ordered PbHgSe1.5Te0.5 (space group Pm, #6) by DFT (PBEsol) (remark: doubtful) -> conduction-band effective mass 0.19 m_0